Within HSE06, Ba2N2Br (space group C2/c, #15) is found to have a volume of 25.1 Å³ per atom.

Within PET-OMat-S (machine-learned potential), Zr2MnCo6Sn3 (space group Immm) is found to have a lowest optical phonon at the zone centre (negative if imaginary) of 101.7 cm⁻¹.

InAl5N4P2 (space group R3) was studied in r²SCAN, where its formation energy equals -0.90 eV per atom.

Within HSE06, fluorite-type cobalt disilicide (space group Fm-3m, #225) (+3% (110) biaxial strain, out-of-plane dimension fixed) is found to have a calculated band gap of 0.00 eV.

Within LDA, RhAl7 intermetallic (space group P4/mmm, #123) is found to have a volume of 14.9 Å³ per atom.

Mg3SSe2 (space group P3m1, #156) was studied in r2SCAN-L, where its calculated band gap equals 3.21 eV.

Within vdW-DF-C09, BaSrCdMoO6 (space group F-43m) is found to have a mean electron effective mass of 1.95 electron masses.

Within r²SCAN, the barium vanadium oxide Ba2VO4 (space group I4/mmm, #139) is found to have a lattice constant a of 4.033 Å, a lattice constant c of 13.05 Å, a density of 6.095 g/cm³ and a mean distance to the nearest neighbour of 2.160 Å.

ZrNbMoN3 (space group P6322) was studied in rSCAN, where its volume equals 11.0 Å³ per atom.

Within HSE06, Pd2InF8 (space group C2/m) (-1% uniaxial strain along [010]) is found to have a calculated band gap of 0.00 eV.

Within PBEsol, Cs2PbCl2At2 (space group I4/mmm) (-2% uniaxial strain along [110]) is found to have a lowest optical phonon at the zone centre (negative if imaginary) of 19.17 cm⁻¹, a mean electronic relative permittivity of 4.164 and a long-wavelength refractive index (mean over directions) of 2.041.

Within PET-OMAD-S (machine-learned potential), ordered Ga0.25In0.75As (space group P2/m, #10) (remark: without LO-TO splitting) is found to have a highest zone-center phonon frequency of 188 cm⁻¹.

ordered Cd0.75Mg0.25Se0.25Te0.75 (space group Pmm2, #25) was studied in OFR2, where its mean electron effective mass equals 0.11 electron masses.

Within TASK, LiHfPtTl intermetallic (space group F-43m, #216) is found to have a hole mass (harmonic mean over directions) of 0.416 m_e.

Within PBEsol, the calcium bismuth sulfide CaBi2S4 (space group C2/m, #12) is found to have a formation energy of -0.91 eV per atom.

Within HSE06, the barium silver oxide BaAgO4 (space group P-1, #2) is found to have a volume of 16.0 Å³ per atom.

Si3GeN4O2 (space group P1) was studied in r²SCAN, where its formation energy equals -1.47 eV per atom.

ordered KLiCdSe1.5S0.5 (space group C2, #5) (using the Rb2Li2Cd2Se3S cell parameters) was studied in PBEsol, where its lowest optical phonon at the zone centre (negative if imaginary) equals 42.80 cm⁻¹, its mean electronic relative permittivity equals 5.112 and its long-wavelength refractive index (mean over directions) equals 2.261.

the francium thallium indium chloride Fr2TlIn3Cl6 (space group Amm2, #38) was studied in HSE06 (remark: doubtful: it includes the strain energy of another functional's geometry), where its energy of mixing from FrTl2Cl3 and FrIn2Cl3 in the I4/mmm structure equals -3.511 meV/atom.

Within PBEsol, Ir3Ga2Al intermetallic (space group P4/mmm, #123) (under biaxial strain of -0.75% in the (001) plane) (remark: doubtful: the average over energy may be far from the value at the Fermi level itself, and can even change the other way) is found to have a density of states within about 0.2 eV of the Fermi level of 0.359 states/eV per atom.

the thallium indium iodide Tl3In2I5 (space group C2/m, #12) was studied in BLYP (remark: doubtful), where its mean electron effective mass equals 0.31 electron masses.

In2AlAsSb2 (space group P3m1) was studied in HSE06, where its calculated band gap equals 0.21 eV.

ordered HgPbAs0.5PSb0.5 (space group C2, #5) was studied in r²SCAN (remark: doubtful: two programs disagree under PBEsol), where its volume equals 30.0 Å³ per atom.

Within PET-OMAD-S (machine-learned potential), MoRu2Si (space group P4/mmm) is found to have a formation energy of -0.41 eV per atom.